Simulation summary

TiZrBa2O6 [#225], neutral Zr vacancy, 40 atoms per supercell, pure elements as reference / MACE-MPA-0 (machine-learned potential) / defect formation energy: 14.41 eV